DFT (PBEsol) predicts that intermetallic Ti4Mo3 in R-3m has a bulk modulus B_0 of 176 GPa. r2SCAN meta-GGA predicts that Ti4CrMoNi2 in P4/mmm has a bulk modulus B_0 of 172 GPa. MACE-MPA-0 (machine-learned potential) predicts that intermetallic Ti4WCo in Cmmm has a bulk modulus B_0 of 140 GPa. GAM predicts that LiNbRuGe in F-43m has a bulk modulus B_0 of 163 GPa. MACE-MPA-0 (machine-learned potential) gives Pr2HfN2S2 in I4/mmm a bulk modulus B_0 of 106 GPa. rigid-ion Morse (force field) predicts that zinc zirconium oxide (ZnZrO3) in R3c has a bulk modulus B_0 of 180 GPa. PET-OMAD-S (machine-learned potential) gives InB3N4 in R3m a bulk modulus B_0 of 255 GPa. HSE06 hybrid DFT predicts that yttrium iron nickel germanide (Y2FeNiGe4) in Amm2 has a bulk modulus B_0 of 113 GPa. DFT (PBEsol) predicts that cadmium gallium oxide (CdGa2O4) in R3m has a bulk modulus B_0 of 168 GPa. PET-OMat-S (machine-learned potential) gives iron aluminum selenide (Fe2AlSe2) in I4/mmm a bulk modulus B_0 of 44 GPa. SevenNet-l3i5 (machine-learned potential) predicts that BaIrAlO6 in P-31m has a bulk modulus B_0 of 74 GPa. DFT (PBEsol) predicts that PtSi in P63/mmc has a bulk modulus B_0 of 201 GPa. vdW-DF-C09 gives cesium rubidium palladium silicide (CsRbPdSi2) in P3m1 a bulk modulus B_0 of 22 GPa. PET-OMat-S (machine-learned potential) gives intermetallic TaRuCo2 in I4/mmm a bulk modulus B_0 of 231 GPa. PET-OMAD-S (machine-learned potential) gives Lu3In3Se2S4 in P1 a bulk modulus B_0 of 36 GPa. PET-OMat-S (machine-learned potential) predicts that Mg2CuAs2O8 in P-1 has a bulk modulus B_0 of 72 GPa. PET-OMat-S (machine-learned potential) gives Na2SiMoN4 in I-4 (at the lattice parameters of Na2GeMoN4) a bulk modulus B_0 of 65 GPa. PET-OMat-S (machine-learned potential) gives Sc5AsBi4 in Immm a bulk modulus B_0 of 61 GPa. HSE06 hybrid DFT gives BaCa3Se4 in Cmmm (on the lattice of BaCa3S4) a bulk modulus B_0 of 75 GPa. r2SCAN meta-GGA gives scandium ruthenium carbide (ScRuC2) in P4/nmm a bulk modulus B_0 of 208 GPa. DFT (PBEsol) predicts that intermetallic MnFePtPd in Imm2 (at the lattice parameters of MnFePtNi) has a bulk modulus B_0 of 275 GPa. EAM (force field) predicts that intermetallic Pt5Ag3 in R-3m has a bulk modulus B_0 of 233 GPa. MACE-MPA-0 (machine-learned potential) predicts that HfTaV2O6 in R3 (remark: not the ground state) has a bulk modulus B_0 of 182 GPa. r2SCAN+D3(BJ) predicts that tungsten molybdenum vanadium selenide (WMo2VSe8) in P3m1 has a bulk modulus B_0 of 50 GPa.